{"formula": "Hf2Nb2Al3", "sg": "P6/mmm", "xc": "PBEsol", "formation energy [eV per atom]": -0.22}
{"formula": "Cu2HgGeSe3Te", "sg": "Cm", "xc": "r2SCAN", "mean atomic volume [Å³ per atom]": 24.5}
{"formula": "RbRhSe2", "sg": "#166", "xc": "rev-vdW-DF2", "computed E_gap [eV]": 0.69}
{"formula": "RhCuAg4", "sg": "Pmmm", "xc": "PBEsol", "formation energy [eV per atom]": 0.17}
{"formula": "Sn2Si3", "sg": "Imm2", "case": "at 6 GPa", "xc": "r2SCAN", "distance from Si to its farthest first-shell neighbor [Å]": 2.530, "volumetric strain [%]": -7.166}
{"formula": "InGa4N4Sb", "sg": "#8", "xc": "PET-OMAD-S (machine-learned potential)", "Debye temperature from elastic constants [K]": 417.7}
{"formula": "TaNb3C2Sb2", "sg": "#156", "xc": "r2SCAN", "mean atomic volume [Å³ per atom]": 15.9}
{"formula": "Cu2In", "sg": "#15", "case": "(010) biaxial strain, ε = -1.2%", "xc": "HSE06", "mean atomic volume [Å³ per atom]": 15.1}
{"formula": "MgCuAl", "sg": "#107", "xc": "PET-MAD-S 1.6 (machine-learned potential)", "elastic constant C44 [GPa]": 52.30, "VRH Poisson's ratio": 0.306, "isotropic aggregate V_P [km/s]": 5.368, "transverse elastic wave velocity in the polycrystal [km/s]": 2.838, "Debye temperature from elastic constants [K]": 377.9}
{"formula": "Al7PAs5Sb", "sg": "#160", "case": "fixed Ga7PAs5Sb cell", "xc": "HSE06", "computed E_gap [eV]": 1.00}
{"formula": "Zr8AgAuIn2", "sg": "#12", "xc": "HSE06", "computed E_gap [eV]": 0.00}
{"formula": "Al2SSe2", "sg": "#109", "xc": "HSE06+D3(BJ)", "computed lowest direct bandgap [eV]": 3.536}
{"formula": "CuTa2Sb3", "sg": "#115", "xc": "LAK", "computed E_gap [eV]": 0.00}
{"formula": "Pb5Se4Te", "sg": "#166", "case": "(0001) biaxial strain, ε = -2%", "xc": "SevenNet-0 (machine-learned potential)", "energy difference ΔE with respect to the unstrained lattice [meV per atom]": 3.595, "mean in-plane stress σ_∥ (positive = tensile) [GPa]": -0.940}
{"formula": "Ga2AlBP4", "sg": "#38", "case": "uniaxial strain ε = -4.5% along [010]", "xc": "r2SCAN", "unit-cell edge length a [Å]": 3.708, "b-axis lattice constant [Å]": 7.106, "c lattice constant [Å]": 10.71, "theoretical density [g/cm³]": 3.545, "average nearest-neighbor distance [Å]": 2.158, "minimum distance from Ga to its nearest neighbors [Å]": 2.256}
{"formula": "Rb2TlI3", "sg": "#71", "case": "(001) biaxial strain, ε = -0.75%", "xc": "evGW0@r²SCAN", "computed E_gap [eV]": 5.64}
{"formula": "Na2Li2SSe", "sg": "P4mm", "xc": "AK13", "⟨ε_∞⟩": 3.179, "long-wavelength refractive index n_∞ averaged over polarisation directions": 1.783, "birefringence Δn (n_e − n_o)": -0.038}
{"formula": "Bi2In2S5O", "sg": "P1", "xc": "CHGNet 0.3.0 (machine-learned potential)", "mean atomic volume [Å³ per atom]": 23.9}
{"formula": "WCo", "sg": "P4/mmm", "xc": "LDA", "mean atomic volume [Å³ per atom]": 12.4}
{"formula": "rock-salt scandium monoselenide", "sg": "#225", "case": "(001) biaxial strain, ε = +2%", "xc": "r2SCAN", "remark": "without LO-TO splitting", "highest Γ-point phonon frequency [cm-1]": 248}
{"formula": "Hg5Se2Te3", "sg": "#160", "case": "uniaxial strain ε = +0.75% along [1-100]", "xc": "r2SCAN", "average strain perpendicular to the loading direction [%]": -0.277}
{"formula": "TlZnF3", "sg": "#221", "xc": "r2SCAN", "remark": "without LO-TO splitting", "highest Γ-point phonon frequency [cm-1]": 359}
{"formula": "NaN3", "sg": "I4/mcm", "xc": "LDA", "Debye temperature from elastic constants [K]": 472.0}
{"formula": "MnAu2", "sg": "#139", "lab value": "saturation moment per atom = 1.13 μB (tetragonal, in a saturating field, field-induced ferromagnetic state, fields up to 300 kOe, pulsed-field magnetization)", "xc": "SCAN+rVV10", "total magnetic moment per atom [Bohr magnetons per atom]": 1.38}
{"formula": "Hf2Sn", "sg": "I4/mmm", "xc": "PET-OMat-S (machine-learned potential)", "elastic constant C11 [GPa]": 133.8, "elastic constant C12 [GPa]": 134.3, "elastic constant C13 [GPa]": 69.66, "elastic constant C33 [GPa]": 175.2, "elastic constant C44 [GPa]": 83.65}
{"formula": "HfO2", "sg": "P42/nmc", "case": "-2.4% biaxial strain in the (001) plane", "xc": "r2SCAN", "energy difference ΔE with respect to the unstrained lattice [meV per atom]": 26.54, "mean in-plane stress σ_∥ (positive = tensile) [GPa]": -16.32}
{"formula": "GaAl4P2As3", "sg": "#119", "xc": "rev-vdW-DF2", "formation energy [eV per atom]": -0.51}
{"formula": "Cu2ZnPbS4", "sg": "#121", "xc": "HSE06", "mean atomic volume [Å³ per atom]": 20.8}
{"formula": "Al4PAs3", "sg": "#38", "case": "4 GPa", "xc": "PET-OMAD-S (machine-learned potential)", "mean atomic volume [Å³ per atom]": 21.2}
{"formula": "CdSnSeTe", "sg": "R3m", "xc": "PBEsol", "formation energy [eV per atom]": -0.24}
{"formula": "Sc4HfCu", "sg": "P4/mmm", "xc": "WC", "density of states within about 0.2 eV of the Fermi energy [states/eV per atom]": 1.283}
{"formula": "YZr2Rh", "sg": "P4mm", "xc": "PBEsol", "remark": "without LO-TO splitting", "highest Γ-point phonon frequency [cm-1]": 192}